Calculations on a neutral Nb-on-Ti antisite in TiTa2Nb5 (I4/mmm) (32-atom cell, from the pure elements) with HSE06 (remark: doubtful: it includes the strain energy of another functional's geometry) yield a defect formation energy of -0.35 eV.
With r2SCAN, we obtain for Ca3MnN4 (Pmn21) a density of states within about 0.4 eV of the Fermi level of 0.270 states/eV per atom, a spin polarisation near the Fermi level of 99.78 % and a largest spin moment on one atom of 0.915 μB.
Calculations on the (110) face of cubic Tl$_2$GeF$_6$ (Fm-3m) (film thickness 6.0 Å) with HSEsol yield a calculated band gap of 6.12 eV.
Calculations on Cd at the Ga position in monoclinic La$_5$Ga$_2$ (C2/c) (1-in-8 replacement) with r2SCAN yield a mean distance from the doped site to its 10 nearest neighbours of 3.436 Å and a change in volume per atom of 1.222 %.
Calculations on the (100) face of tetragonal LaPt$_2$B$_2$C (I4/mmm) (film thickness 7.7 Å) with HSE06 (remark: doubtful: it includes the strain energy of another functional's geometry) yield a surface energy of 1.85 J/m².
Calculations on a neutral Zn-on-Si antisite in Sc3CuZn3Si2 (P31m) (27-atom cell) with r2SCAN yield a density of states within about 0.4 eV of the Fermi level of 0.333 states/eV per atom.
Calculations on Sr2ZnPAs (Cmc21) with PET-OMAD-S+D3(BJ) (machine-learned potential) yield an energy of formation of -1.00 eV per atom.
Calculations on a two-dimensional (2D) nanosheet of ordered HfSTe$_{0.75}$Se$_{0.25}$ with PBEsol yield an energy of formation of -1.25 eV per atom.
With r2SCAN, we obtain for monoclinic LuPd$_2$Au$_2$ (C2/m) a mean distance from Pd to its 12 nearest neighbours of 2.913 Å and a mean distance from Au to its 12 nearest neighbours of 2.919 Å.
With r2SCAN, we obtain for orthorhombic LiAgAl$_2$Sn$_2$Se$_8$ (Imm2) a density of 5.206 g/cm³, a mean distance to the nearest neighbour of 2.578 Å, a lattice constant a of 7.647 Å, a lattice constant b of 7.912 Å, a lattice constant c of 10.94 Å and a mean distance from Ag to its 4 nearest neighbours of 2.582 Å.
With r2SCAN+SOC, we obtain for a neutral Cd interstitial in rhombohedral ordered CdS$_{0.875}$Se$_{0.125}$ (R3m) (48-site supercell, all Δμ = 0 relative to the elemental phases) (remark: doubtful: it includes the strain energy of another functional's geometry) a defect formation energy of 2.47 eV.
With PBEsol, we obtain for orthorhombic FeCd$_6$ (Cmcm) a calculated band gap of 0.00 eV.
Calculations on Rh substituting for Mg in wurtzite MgTe (P63mc) (1 in 18) with WC yield a net spin moment of the cell of 3 μB and a largest spin moment on one atom of 1.827 μB.
With HSE06, we obtain for the neutral oxygen self-interstitial in RuScSr2O6 (C2/m, no. 12) (30-atom cell, chemical potentials of the pure elements) (remark: not the ground state; doubtful: it includes the strain energy of another functional's geometry) a defect formation energy of 1.63 eV.
With PET-MAD-S 1.6 (machine-learned potential), we obtain for CuGaGe (F-43m) a bulk modulus of 88 GPa.
With HSE06, we obtain for monoclinic Ca$_3$MgMo$_4$O$_{16}$ (C2) a calculated band gap of 4.15 eV.
With r2SCAN, we obtain for monoclinic Fe$_3$Co$_6$NiPd$_5$ (Cm) a density of states within about 0.4 eV of the Fermi level of 0.886 states/eV per atom, a spin polarisation near the Fermi level of -69.50 % and a largest spin moment on one atom of 3.045 μB.
With r2SCAN+rVV10, we obtain for the (110) face of half-Heusler TiNiGe (film thickness 7.9 Å) a calculated band gap of 0.17 eV.
Calculations on Re at the Ti position in C15 TiCo$_2$ (Fd-3m) (Re doping level: 12.5%) with PBEsol yield a lattice constant a of 6.550 Å, a mean distance from the doped site to its 16 nearest neighbours of 2.722 Å and a change in volume per atom of -0.115 %.
Calculations on the (100) face of tetragonal YPt$_3$As (I4mm) (film thickness 10.0 Å) with r2SCAN yield a mean distance to the nearest neighbour of 2.504 Å, a distance between the film's outermost nuclei of 9.033 Å and a shortest distance between two atoms of 2.298 Å.
Calculations on rhombohedral BaGa$_2$B$_2$O$_7$ (R32) with r2SCAN yield a lattice constant a of 5.045 Å, a lattice constant c of 25.67 Å, a density of 3.614 g/cm³, a mean distance to the nearest neighbour of 1.580 Å and a mean distance from Ga to its 4 nearest neighbours of 1.832 Å.
Calculations on CaMgP (I4/mmm) with PBEsol yield a volume of 20.8 Å³ per atom.
With r2SCAN, we obtain for the (100) face of tetragonal BaAu$_2$BiSb (P4/nmm) (film thickness 7.4 Å) a surface energy of 0.50 J/m².
With MS-PBEl, we obtain for TmCo2B2C (I4/mmm) a net moment of 0.44 μB per atom. In the lab, TmCo2B2C (phase not stated) shows a saturation moment per atom of 0.75 μB (0.65 K, at 15 T).